DFT results

crystal  symmetry  system  functional  mean density of states in a window of roughly ±0.4 eV centred on E_F [states/eV per atom]
Hf5GaSn3  P63/mcm  Ti substituting for Hf (8-fold site), 1 in 20  DFT-LDA  0.569